ilmenite-type ZnGeO3 (R-3), In substituting for Ge, 1 in 8 | PW91 | net spin moment of the cell: 0.995 μB | largest spin moment on one atom: 0.091 μB